We ran revTPSS on CrFePtNi (#25) (+1.5% biaxial strain in the (100) plane) and found that its net magnetic moment μ is 0.0 μB per atom.

When WNbSi4 (#123) is calculated with MACE-MPA-0 (machine-learned potential) (remark: without LO-TO splitting), the highest optical phonon frequency at Γ is 390 1/cm.

We ran r²SCAN+D3(BJ) on BiScSTe2 (#160) and found that its enthalpy of formation is -1.0 eV/atom.

We ran r2SCAN meta-GGA on HfZrO4 (#31) (at 20 GPa) and found that its conduction-band effective mass is 0.69 m₀.

When Si2GeO6 (#5) is calculated with GLLB-SC, the theoretical energy gap is 7.8 eV.

When SnTa3CGe3 (#8) is calculated with SevenNet-0 (machine-learned potential) (remark: doubtful: it relaxed to a cell whose proportions differ from the given one's by over 8%; without LO-TO splitting), the highest optical phonon frequency at Γ is 656 1/cm.

We ran r2SCAN meta-GGA on Ga4PAsSb2 (#6) (-2.4% uniaxial strain along [100]) and found that its E_strain is 3.468 meV atom⁻¹ and its uniaxial stress (tension positive) is -1.754 GPa.

When a sheet of TaTe2 (+1.5% biaxial strain in its plane) is calculated with CHGNet 0.3.0 (machine-learned potential) (remark: without LO-TO splitting), the highest optical phonon frequency at Γ is 153 1/cm.

When Th2N2BrCl (#11) (-3% biaxial strain in the (001) plane) is calculated with r2SCAN meta-GGA, the conduction-band effective mass is 0.65 m₀.

We ran RPBE on TiLi2Al (#225) and found that its density of states N(E) averaged over approximately E_F ± 0.2 eV is 0.627 states/eV per atom, its ⟨v_F⟩ is 3.135 10⁵ m/s, its Voigt–Reuss–Hill shear modulus is 44.34 GPa, its VRH-averaged elastic modulus E is 105.8 GPa, its elastic stiffness coefficient c11 is 86.14 GPa and its elastic stiffness coefficient c12 is 43.20 GPa.

When BaPbPI (Pmm2) is calculated with DFT (PBE), the mean atomic volume is 49 Å^3/atom.

When Ba3ZrSn2O9 (#123) is calculated with DFT (PBE), the conduction-band effective mass is 0.20 m₀.

We ran DFT (PBEsol) on ScPb2TaO6 (#38) (+1% uniaxial strain along [001]) and found that its lattice parameter a is 8.066 angstrom, its b is 5.753 angstrom, its c is 5.897 angstrom, its density is 8.937 g/cm3, its mean nearest-neighbour (NN) spacing is 2.040 angstrom and its minimum first-shell distance around Ta is 1.888 angstrom.

When GaC (P63/mmc) is calculated with LAK, the theoretical energy gap is 0.0 eV.

When a sheet of SnBiSbTe4 (-1.5% biaxial strain in its plane) is calculated with DFT (PBE), the conduction-band effective mass is 0.11 m₀.

When tetragonal ZrO2 (-1.5% biaxial strain in the (001) plane, other dimensions held) is calculated with HSE06@PBE, the theoretical energy gap is 6.1 eV. Experimentally, unstrained ZrO2 (tetragonal, P42/nmc) has a band gap of 5.8 eV.